Calculations on LaPbGe in P-6m2, #187 with DFT (PBE) yield a density of 7.966 g/cm³, a mean distance to the nearest neighbour of 3.051 Å, a lattice constant a of 4.875 Å, a lattice constant c of 4.241 Å and a mean distance from the Pb site to its 3 nearest neighbours of 2.814 Å.